Calculations on RbNaMgZnAs2 in No. 25 with PET-OMAD-S (machine-learned potential) yield a formation energy referenced to the P4mm phases of RbNaMg2As2 and RbNaZn2As2 of -6.464 meV/atom.